First-principles data

ωB97M-V/SMD//B3LYP-D4 run on Ti–N bond cleavage in Ti(OH)3-NHTi(OH)3 (a cluster model of an oxidized titanium nitride surface) by HBr in aqueous solution, via initial addition of the incoming ligand to the metal, 1 M etchant as a preformed complex, 3 added explicit waters (remark: this method missed its lab check; the change with temperature is unreliable; the metal has fewer neighbors than in many solids, so may react far more easily than its film; the metal may hold too few waters; ωB97M-V's barriers on metals are below measured ones; forms with a further bridge, which can be much lower, were left out) finished: Gibbs energy of activation at 80 °C taken as the largest increase from the reactants or any preceding minimum = 33.9 kJ/mol, log10 of the reaction rate per bond in 1/s from the Eyring equation at 80 °C with the preassociated etchant complex at 1 M = 7.9
ωB97M-V/SMD//B3LYP-D4 run on aqueous reaction of HF2⁻ and NH4⁺ with Si(NHSiH3)2F-NHSiH3 (a model cluster for Si3N4) that breaks the Si–N bond, with 3 extra water molecules treated explicitly, 1 mol L⁻¹ preassembled etchant, via an associative pathway (remark: this method missed its lab check; the change with temperature is unreliable; ωB97M-V's Si-N barriers are far below those from measured etch rates) finished: Gibbs energy of activation at 80 °C taken as the largest increase from the reactants or any preceding minimum = 60.7 kJ/mol, log10 of the reaction rate per bond in 1/s from the Eyring equation at 80 °C with the preassociated etchant complex at 1 M = 3.9
ωB97M-V/SMD//B3LYP-D4 run on oxidation of the Si–Si bond in the silicon cluster model SiH2(SiH3)-SiH3 by HO2⁻ in aqueous solution, stepwise oxidative pathway, 1 M etchant, 3 added explicit waters (remark: this method missed its lab check; the change with temperature is unreliable) finished: Gibbs energy of activation at 80 °C taken as the largest increase from the reactants or any preceding minimum = 57.8 kJ/mol, per-bond log10 TST rate (rate in s⁻¹) for 1 M etchant at T = 80 °C = 4.3
ωB97M-V/SMD//B3LYP-D4 run on aqueous cleavage of the P-O bond of PO(OH)2-OSi(OH)3 (a cluster model of phosphosilicate glass) by HF with H3O⁺, with 3 extra water molecules treated explicitly, 1 mol L⁻¹ preassembled etchant, via an associative pathway (remark: this method missed its lab check; the change with temperature is unreliable) finished: Gibbs energy of activation at 80 °C taken as the largest increase from the reactants or any preceding minimum = 104.9 kJ/mol, log10 of the reaction rate per bond in 1/s from the Eyring equation at 80 °C with the preassociated etchant complex at 1 M = -2.6
ωB97M-V/SMD//B3LYP-D4 run on cleavage of the Y–O bond by H2O2 (O–O bond retained) in water for the Y(OH)2(H2O)-OY(OH)2(H2O) cluster model of Y2O3, microsolvated by 3 extra waters, 1 mol/L etchant, metal binds the entering ligand first (remark: this method missed its lab check; the change with temperature is unreliable; the metal has fewer neighbors than in many solids, so may react far more easily than its film; the metal may hold too few waters; ωB97M-V's barriers on metals are below measured ones; forms with a further bridge, which can be much lower, were left out) finished: Gibbs energy of activation at 80 °C taken as the largest increase from the reactants or any preceding minimum = 53.3 kJ/mol, per-bond log10 TST rate (rate in s⁻¹) for 1 M etchant at T = 80 °C = 5.0
ωB97M-V/SMD//B3LYP-D4 run on the aqueous cleavage of the Si-O bond of SiF3-OB(OH)3⁻ (a cluster model of borosilicate glass) by H3PO4, 3 further explicit waters, etchant at 1 mol/L, associative path (remark: this method missed its lab check; the change with temperature is unreliable) finished: Gibbs energy of activation at 80 °C taken as the largest increase from the reactants or any preceding minimum = 39.3 kJ/mol, per-bond log10 TST rate (rate in s⁻¹) for 1 M etchant at T = 80 °C = 7.1, Gibbs energy of activation at 160 °C taken as the largest increase from the reactants or any preceding minimum = 59.1 kJ/mol, per-bond log10 TST rate (rate in s⁻¹) for 1 M etchant at T = 160 °C = 5.8
ωB97M-V/SMD//B3LYP-D4 run on aqueous cleavage of the Si-O bond of Si(CH3)3-OSi(OH)3 (a cluster model of a silylated oxide or low-k film) by HF with H3O⁺, 3 additional explicit water molecules, 1 M preassociated etchant, direct pathway without adduct formation (remark: this method missed its lab check; the change with temperature is unreliable) finished: Gibbs energy of activation at 80 °C taken as the largest increase from the reactants or any preceding minimum = 101.7 kJ/mol, log10 of the reaction rate per bond in 1/s from the Eyring equation at 80 °C with the preassociated etchant complex at 1 M = -2.2
ωB97M-V/SMD//B3LYP-D4 run on the aqueous cleavage of the Si-O bond of SiH2(OSiH3)-OSiH3 (a cluster model of hydrogen silsesquioxane) by OH⁻, 3 further explicit waters, etchant at 1 mol/L, associative path (remark: this method missed its lab check; the change with temperature is unreliable) finished: Gibbs energy of activation at 80 °C taken as the largest increase from the reactants or any preceding minimum = 50.8 kJ/mol, per-bond log10 TST rate (rate in s⁻¹) for 1 M etchant at T = 80 °C = 5.4
ωB97M-V/SMD//B3LYP-D4 run on aqueous InCl2(H2O)-AsH2 + OH⁻ reaction (In–As cleavage, InAs cluster model), hydrolysis in 1 M etchant with 3 extra explicit solvent waters (remark: this method missed its lab check; the change with temperature is unreliable; the metal has fewer neighbors than in many solids, so may react far more easily than its film; the metal may hold too few waters; ωB97M-V's barriers on metals are below measured ones) finished: Gibbs energy of activation at 80 °C taken as the largest increase from the reactants or any preceding minimum = 115.8 kJ/mol, per-bond log10 TST rate (rate in s⁻¹) for 1 M etchant at T = 80 °C = -4.3
ωB97M-V/SMD//B3LYP-D4 run on aqueous-phase Si–F scission of SiF3-F by H3PO4, 3 extra explicit H2O, [etchant] = 1 M, associative pathway (remark: this method missed its lab check; the change with temperature is unreliable) finished: Gibbs energy of activation at 80 °C taken as the largest increase from the reactants or any preceding minimum = 56.8 kJ/mol, per-bond log10 TST rate (rate in s⁻¹) for 1 M etchant at T = 80 °C = 4.5, Gibbs energy of activation at 160 °C taken as the largest increase from the reactants or any preceding minimum = 62.9 kJ/mol, per-bond log10 TST rate (rate in s⁻¹) for 1 M etchant at T = 160 °C = 5.4
ωB97M-V/SMD//B3LYP-D4 run on aqueous cleavage of the Ge-N bond of Ge(OH)3-NHGeH3 (a cluster model of germanium oxynitride) by H3PO4, 3 extra explicit H2O, [etchant] = 1 M, associative pathway (remark: this method missed its lab check; the change with temperature is unreliable) finished: Gibbs energy of activation at 80 °C taken as the largest increase from the reactants or any preceding minimum = 44.4 kJ/mol, per-bond log10 TST rate (rate in s⁻¹) for 1 M etchant at T = 80 °C = 6.3, Gibbs energy of activation at 160 °C taken as the largest increase from the reactants or any preceding minimum = 45.0 kJ/mol, per-bond log10 TST rate (rate in s⁻¹) for 1 M etchant at T = 160 °C = 7.5
ωB97M-V/SMD//B3LYP-D4 run on F⁻-induced Si–N bond scission in Si(NH2)F2-N(SiH3)2 (a cluster representing silicon nitride) in water, 3 extra explicit H2O, [etchant] = 1 M, associative pathway (remark: this method missed its lab check; the change with temperature is unreliable; probably overstates the barrier, as another protonated group would leave first; ωB97M-V's Si-N barriers are far below those from measured etch rates) finished: Gibbs energy of activation at 80 °C taken as the largest increase from the reactants or any preceding minimum = 72.9 kJ/mol, per-bond log10 TST rate (rate in s⁻¹) for 1 M etchant at T = 80 °C = 2.1
ωB97M-V/SMD//B3LYP-D4 run on Si-O bond breaking by acid hydrolysis (H3O⁺, aqueous) in the Si(CH3)2F-OSiH3 cluster model of a low-dielectric-constant organosilicate, 3 extra explicit H2O, [etchant] = 1 M, associative pathway (remark: this method missed its lab check; the change with temperature is unreliable; probably too high, as the hydronium must stay beside the bond) finished: Gibbs energy of activation at 80 °C taken as the largest increase from the reactants or any preceding minimum = 107.6 kJ/mol, per-bond log10 TST rate (rate in s⁻¹) for 1 M etchant at T = 80 °C = -3.1, Gibbs energy of activation at 160 °C taken as the largest increase from the reactants or any preceding minimum = 123.1 kJ/mol, per-bond log10 TST rate (rate in s⁻¹) for 1 M etchant at T = 160 °C = -1.9
ωB97M-V/SMD//B3LYP-D4 run on the aqueous oxidation of the In-As bond of InCl2(H2O)-AsH2 (a cluster model of InAs) by H2O2, 3 further explicit waters, etchant at 1 mol/L, multistep oxidation (remark: this method missed its lab check; the change with temperature is unreliable; B3LYP-D4 and ωB97M-V disagree, so the saddle may be misplaced; probably too high, as this functional overestimates saddles with a long O-O bond; the metal has fewer neighbors than in many solids, so may react far more easily than its film; the metal may hold too few waters; ωB97M-V's barriers on metals are below measured ones) finished: Gibbs energy of activation at 80 °C taken as the largest increase from the reactants or any preceding minimum = 127.2 kJ/mol, per-bond log10 TST rate (rate in s⁻¹) for 1 M etchant at T = 80 °C = -5.9
ωB97M-V/SMD//B3LYP-D4 run on HO2⁻-mediated Ge–Ge bond oxidation of the Ge model cluster GeH(GeH3)2–GeH3 in water, oxidation by a one-step mechanism, 1 mol dm⁻³ etchant, 3 explicit water molecules added (remark: this method missed its lab check; the change with temperature is unreliable; ωB97M-V's barriers for Ge and SiGe are far above those from measured etch rates) finished: Gibbs energy of activation at 80 °C taken as the largest increase from the reactants or any preceding minimum = 128.2 kJ/mol, per-bond log10 TST rate (rate in s⁻¹) for 1 M etchant at T = 80 °C = -6.1
ωB97M-V/SMD//B3LYP-D4 run on aqueous cleavage of the P-O bond of PO(OH)2-OPO(OH)2 (a cluster model of phosphosilicate glass) by F⁻, 3 extra explicit H2O, [etchant] = 1 M, associative pathway (remark: this method missed its lab check; the change with temperature is unreliable) finished: Gibbs energy of activation at 80 °C taken as the largest increase from the reactants or any preceding minimum = 76.7 kJ/mol, per-bond log10 TST rate (rate in s⁻¹) for 1 M etchant at T = 80 °C = 1.5
ωB97M-V/SMD//B3LYP-D4 run on the aqueous cleavage of the Ge-Si bond of GeH2(SiH3)-SiH3 (a cluster model of SiGe) by F⁻ with NH4⁺, 3 further explicit waters, etchant at 1 mol/L, its parts already together, direct path with no adduct (remark: this method missed its lab check; the change with temperature is unreliable; ωB97M-V's barriers for Ge and SiGe are far above those from measured etch rates) finished: Gibbs energy of activation at 80 °C taken as the largest increase from the reactants or any preceding minimum = 178.3 kJ/mol, log10 of the reaction rate per bond in 1/s from the Eyring equation at 80 °C with the preassociated etchant complex at 1 M = -13.5
ωB97M-V/SMD//B3LYP-D4 run on Si(NH2)3–NHSi(CH3)3 + H2O (aqueous Si–N cleavage, SiCN cluster model), +3 explicit H2O, pure H2O, associative (remark: this method missed its lab check; the change with temperature is unreliable; ωB97M-V's Si-N barriers are far below those from measured etch rates) finished: Gibbs energy of activation at 80 °C taken as the largest increase from the reactants or any preceding minimum = 88.2 kJ/mol, log10(k_Eyring/s⁻¹) per bond at 80 °C in pure water = -0.2, Gibbs energy of activation at 160 °C taken as the largest increase from the reactants or any preceding minimum = 102.7 kJ/mol, log10(k_Eyring/s⁻¹) per bond at 160 °C in pure water = 0.6
ωB97M-V/SMD//B3LYP-D4 run on aqueous cleavage of the Si-N bond of SiF3-N(SiH3)2 (a cluster model of silicon nitride) by water (helped by NH4⁺), 3 extra explicit H2O, [etchant] = 1 M, associative pathway (remark: this method missed its lab check; the change with temperature is unreliable; ωB97M-V's Si-N barriers are far below those from measured etch rates) finished: Gibbs energy of activation at 80 °C taken as the largest increase from the reactants or any preceding minimum = 52.6 kJ/mol, per-bond log10 TST rate (rate in s⁻¹) for 1 M etchant at T = 80 °C = 5.1
ωB97M-V/SMD//B3LYP-D4 run on the aqueous cleavage of the Si-O bond of Si(CH3)3-OSiH3 (a cluster model of a low-k organosilicate) by water (helped by acetic acid), 3 further explicit waters, etchant at 1 mol/L, direct path with no adduct (remark: this method missed its lab check; the change with temperature is unreliable) finished: Gibbs energy of activation at 80 °C taken as the largest increase from the reactants or any preceding minimum = 110.7 kJ/mol, per-bond log10 TST rate (rate in s⁻¹) for 1 M etchant at T = 80 °C = -3.5
ωB97M-V/SMD//B3LYP-D4 run on Si-O bond breaking by H2O, with assistance from H3PO4, in the water-solvated Si(OSiH3)2Cl-OSiH3 cluster model of SiO2, 3 extra explicit H2O, [etchant] = 1 M, associative pathway (remark: this method missed its lab check; the change with temperature is unreliable) finished: Gibbs energy of activation at 80 °C taken as the largest increase from the reactants or any preceding minimum = 96.0 kJ/mol, per-bond log10 TST rate (rate in s⁻¹) for 1 M etchant at T = 80 °C = -1.3, Gibbs energy of activation at 160 °C taken as the largest increase from the reactants or any preceding minimum = 115.2 kJ/mol, per-bond log10 TST rate (rate in s⁻¹) for 1 M etchant at T = 160 °C = -0.9
ωB97M-V/SMD//B3LYP-D4 run on wet-etch step in which aqueous HF2⁻ cleaves the Ge-H bond of the Ge cluster model GeH(GeH3)(OH)-H, 3 extra explicit H2O, [etchant] = 1 M, direct route, no adduct (remark: this method missed its lab check; the change with temperature is unreliable; ωB97M-V's barriers for Ge and SiGe are far above those from measured etch rates) finished: Gibbs energy of activation at 80 °C taken as the largest increase from the reactants or any preceding minimum = 127.7 kJ/mol, per-bond log10 TST rate (rate in s⁻¹) for 1 M etchant at T = 80 °C = -6.0
ωB97M-V/SMD//B3LYP-D4 run on aqueous cleavage of the Si-O bond of Si(OH)3-OSO2OH (a cluster model of SiO2 in sulfuric acid) by acid hydrolysis with H3O⁺, 3 extra explicit H2O, [etchant] = 1 M, associative pathway (remark: this method missed its lab check; the change with temperature is unreliable; probably too high, as the hydronium must stay beside the bond) finished: Gibbs energy of activation at 80 °C taken as the largest increase from the reactants or any preceding minimum = 44.9 kJ/mol, per-bond log10 TST rate (rate in s⁻¹) for 1 M etchant at T = 80 °C = 6.2, Gibbs energy of activation at 160 °C taken as the largest increase from the reactants or any preceding minimum = 62.5 kJ/mol, per-bond log10 TST rate (rate in s⁻¹) for 1 M etchant at T = 160 °C = 5.4
ωB97M-V/SMD//B3LYP-D4 run on Si–O bond cleavage in Si(OH)3-OB(OH)2 (a borosilicate glass cluster model) by HF2⁻ in aqueous solution, 3 extra explicit H2O, [etchant] = 1 M, associative pathway (remark: this method missed its lab check; the change with temperature is unreliable) finished: Gibbs energy of activation at 80 °C taken as the largest increase from the reactants or any preceding minimum = 47.0 kJ/mol, per-bond log10 TST rate (rate in s⁻¹) for 1 M etchant at T = 80 °C = 5.9
ωB97M-V/SMD//B3LYP-D4 run on the aqueous cleavage of the Si-O bond of SiF3-OSO2OH (a cluster model of SiO2 in sulfuric acid) by HF2⁻, 3 further explicit waters, etchant at 1 mol/L, associative path (remark: this method missed its lab check; the change with temperature is unreliable) finished: Gibbs energy of activation at 80 °C taken as the largest increase from the reactants or any preceding minimum = 19.1 kJ/mol, per-bond log10 TST rate (rate in s⁻¹) for 1 M etchant at T = 80 °C = 10.0
ωB97M-V/SMD//B3LYP-D4 run on Si–Ge oxidation reaction between HO2⁻ and the Si(GeH3)2F–GeH3 molecular cluster model of SiGe in aqueous solution, stepwise oxidative pathway, 1 M etchant, 3 added explicit waters (remark: this method missed its lab check; the change with temperature is unreliable; rough, as its top isn't a saddle; ωB97M-V's barriers for Ge and SiGe are far above those from measured etch rates) finished: maximum Gibbs energy rise from the reactants or any on- or off-path minimum to a later transition state at 80 °C = 43.2 kJ/mol, per-bond log10 TST rate (rate in s⁻¹) for 1 M etchant at T = 80 °C = 6.5
ωB97M-V/SMD//B3LYP-D4 run on H3O⁺-assisted hydrolysis of Al(OH)2(H2O)–NHAl(OH)2(H2O) (a cluster mimicking AlN) at the Al–N bond in water, hydrolysis in 1 M etchant with 3 extra explicit solvent waters (remark: this method missed its lab check; the change with temperature is unreliable; the metal has fewer neighbors than in many solids, so may react far more easily than its film; the metal may hold too few waters; ωB97M-V's barriers on metals are below measured ones; forms with a further bridge, which can be much lower, were left out) finished: Gibbs energy of activation at 80 °C taken as the largest increase from the reactants or any preceding minimum = 61.6 kJ/mol, per-bond log10 TST rate (rate in s⁻¹) for 1 M etchant at T = 80 °C = 3.8, Gibbs energy of activation at 160 °C taken as the largest increase from the reactants or any preceding minimum = 63.4 kJ/mol, per-bond log10 TST rate (rate in s⁻¹) for 1 M etchant at T = 160 °C = 5.3
ωB97M-V/SMD//B3LYP-D4 run on aqueous cleavage of the Si-C bond of Si(OH)3-CH2OH (a cluster model of a low-k film, as made or after a plasma) by HF2⁻, 3 extra explicit H2O, [etchant] = 1 M, associative pathway (remark: this method missed its lab check; the change with temperature is unreliable; B3LYP-D4 and ωB97M-V disagree, so the saddle may be misplaced) finished: Gibbs energy of activation at 80 °C taken as the largest increase from the reactants or any preceding minimum = 143.5 kJ/mol, per-bond log10 TST rate (rate in s⁻¹) for 1 M etchant at T = 80 °C = -8.4
ωB97M-V/SMD//B3LYP-D4 run on the aqueous cleavage of the Si-N bond of Si(NHSiH3)2F-NHSiH3 (a cluster model of silicon nitride) by HF2⁻, 3 further explicit waters, etchant at 1 mol/L, associative path (remark: this method missed its lab check; the change with temperature is unreliable; ωB97M-V's Si-N barriers are far below those from measured etch rates) finished: Gibbs energy of activation at 80 °C taken as the largest increase from the reactants or any preceding minimum = 47.2 kJ/mol, per-bond log10 TST rate (rate in s⁻¹) for 1 M etchant at T = 80 °C = 5.9
ωB97M-V/SMD//B3LYP-D4 run on aqueous cleavage of the Si-O bond of Si(OH)-O at a bridgehead of the cage Si(OSiH2O)3SiH (a cluster model of SiO2) by H3PO4, 3 extra explicit H2O, [etchant] = 1 M, associative pathway (remark: this method missed its lab check; the change with temperature is unreliable) finished: Gibbs energy of activation at 80 °C taken as the largest increase from the reactants or any preceding minimum = 85.8 kJ/mol, per-bond log10 TST rate (rate in s⁻¹) for 1 M etchant at T = 80 °C = 0.2, Gibbs energy of activation at 160 °C taken as the largest increase from the reactants or any preceding minimum = 105.0 kJ/mol, per-bond log10 TST rate (rate in s⁻¹) for 1 M etchant at T = 160 °C = 0.3
ωB97M-V/SMD//B3LYP-D4 run on wet chemical oxidation of the Si-Si bond of Si(SiH3)(OH)F-SiH3 (Si cluster model) with aqueous H2O2, stepwise oxidative pathway, 1 M etchant, 3 added explicit waters (remark: this method missed its lab check; the change with temperature is unreliable) finished: Gibbs energy of activation at 80 °C taken as the largest increase from the reactants or any preceding minimum = 103.0 kJ/mol, per-bond log10 TST rate (rate in s⁻¹) for 1 M etchant at T = 80 °C = -2.4
ωB97M-V/SMD//B3LYP-D4 run on Si–O scission by HF2⁻(aq) at the SiF2-O linkage of the ring cluster SiF2O(SiH2O)2 representing strained SiO2, 3 extra explicit H2O, [etchant] = 1 M, associative pathway (remark: this method missed its lab check; the change with temperature is unreliable) finished: Gibbs energy of activation at 80 °C taken as the largest increase from the reactants or any preceding minimum = 27.5 kJ/mol, per-bond log10 TST rate (rate in s⁻¹) for 1 M etchant at T = 80 °C = 8.8